Simulation summary

B_Sn in free-standing monolayer 1T-SnS2 was studied in rev-vdW-DF2 (remark: a further charge may be stable), where its most stable charge with Fermi level in mid gap equals 1 e.
Within r2SCAN+rVV10, a vacancy of N beside a vacancy of N in free-standing monolayer h-BN is found to have a most stable charge with Fermi level in mid gap of 0.00 e.
Within r2SCAN+rVV10, a V atom occupying the Pt lattice site in an unsupported 1T-PtSe2 monolayer is found to have a most stable charge with Fermi level in mid gap of 0.00 e.
W-for-S substitution in a freestanding 2H-phase MoS2 monolayer was studied in r2SCAN+rVV10, where its most stable charge with Fermi level in mid gap equals 0.00 e.
Within dielectric-dependent range-separated hybrid r2SCAN, Re_W in free-standing monolayer 2H-WSe2 under 2% biaxial compressive strain is found to have a most stable charge with Fermi level in mid gap of 1 e, a highest stable charge of 1 e and a lowest stable charge of -1 e.
O-for-Se substitution in a freestanding 2H-phase MoSe2 monolayer was studied in HSE06, where its most stable charge with Fermi level in mid gap equals 0.00 e and its only stable charge equals 0.00 e.
freestanding GaSe monolayer with one Se vacancy was studied in rev-vdW-DF2, where its most stable charge with Fermi level in mid gap equals 0.00 e.
the O_N substitutional defect in freestanding single-layer β-ZrNCl was studied in dielectric-dependent range-separated hybrid r2SCAN, where its most stable charge with Fermi level in mid gap equals 1 e, its highest stable charge equals 1 e and its lowest stable charge equals 0.00 e.
N replacing one S atom in isolated 1L pentagonal PdS2 was studied in dielectric-dependent range-separated hybrid r2SCAN, where its most stable charge with Fermi level in mid gap equals 0.00 e, its highest stable charge equals 1 e and its lowest stable charge equals -1 e.
Within dielectric-dependent range-separated hybrid r2SCAN, titanium adatom on a free-standing trigonal-prismatic (2H) MoTe2 monolayer is found to have a most stable charge with Fermi level in mid gap of 1 e, a highest stable charge of 2 e and a lowest stable charge of -1 e.
a vacancy of Se beside a vacancy of Se in the same plane in free-standing monolayer InSe was studied in r2SCAN+rVV10, where its most stable charge with Fermi level in mid gap equals 0.00 e.
Within HSE06, free-standing 1T-PtS2 monolayer with an Pt interstitial inside the layer (remark: a further charge may be stable) is found to have a most stable charge with Fermi level in mid gap of 0.00 e, a highest stable charge of 1 e and a lowest stable charge of -1 e.
vacancy–substitutional complex V_S–Hf_W in a freestanding 2H-WS2 sheet was studied in HSE06, where its most stable charge with Fermi level in mid gap equals -1 e, its highest stable charge equals 0.00 e and its lowest stable charge equals -2 e.
Within dielectric-dependent range-separated hybrid r2SCAN, substitutional Mg on the Ga site in freestanding GaS monolayer is found to have a most stable charge with Fermi level in mid gap of -1 e, a highest stable charge of 1 e and a lowest stable charge of -1 e.
Within HSE06, interstitial Zr inside the layer in free-standing monolayer 1T-ZrS2 (remark: a further charge may be stable) is found to have a most stable charge with Fermi level in mid gap of 2 e, a highest stable charge of 2 e and a lowest stable charge of 0.00 e.
O on S's site in free-standing monolayer 1T-HfS2 was studied in r2SCAN+rVV10, where its most stable charge with Fermi level in mid gap equals 0.00 e.
Within dielectric-dependent range-separated hybrid r2SCAN, P_Se in free-standing monolayer 1T-ZrSe2 (remark: a charge is only barely stable) is found to have a most stable charge with Fermi level in mid gap of -1 e, a highest stable charge of 2 e and a lowest stable charge of -1 e.
Cl on Sb's site in free-standing monolayer antimonene (buckled honeycomb) was studied in dielectric-dependent range-separated hybrid r2SCAN (remark: a charge is only barely stable), where its most stable charge with Fermi level in mid gap equals 0.00 e, its highest stable charge equals 1 e and its lowest stable charge equals -1 e.
substitutional In on the Ge site in a freestanding puckered GeSe monolayer was studied in rev-vdW-DF2, where its most stable charge with Fermi level in mid gap equals -1 e.
Within rev-vdW-DF2, H/arsenene (adatom on a free-standing β-phase monolayer) is found to have a most stable charge with Fermi level in mid gap of 0.00 e.
Within dielectric-dependent range-separated hybrid r2SCAN, a V atom occupying the Hf lattice site in an unsupported 1T-HfSe2 monolayer is found to have a most stable charge with Fermi level in mid gap of -1 e, a highest stable charge of 0.00 e and a lowest stable charge of -2 e.
Within dielectric-dependent range-separated hybrid r2SCAN, Al on Sn's site in free-standing monolayer 1T-SnSe2 (remark: a charge is only barely stable) is found to have a most stable charge with Fermi level in mid gap of -1 e, a highest stable charge of 2 e and a lowest stable charge of -1 e.
Within HSE06, Nb-for-W substitution in a freestanding 2H-phase WTe2 monolayer is found to have a most stable charge with Fermi level in mid gap of -1 e, a highest stable charge of 0.00 e and a lowest stable charge of -1 e.
Within HSE06, an extra S atom on the surface of free-standing puckered monolayer SnS is found to have a most stable charge with Fermi level in mid gap of 0.00 e, a highest stable charge of 2 e and a lowest stable charge of -2 e.
rhenium substituting for tungsten in a free-standing 2H Janus WSSe single layer was studied in HSE06 (remark: a charge is only barely stable), where its most stable charge with Fermi level in mid gap equals 1 e, its highest stable charge equals 1 e and its lowest stable charge equals -1 e.
Ti_ads on free-standing monolayer penta-PdSe2 was studied in rev-vdW-DF2, where its most stable charge with Fermi level in mid gap equals 0.00 e.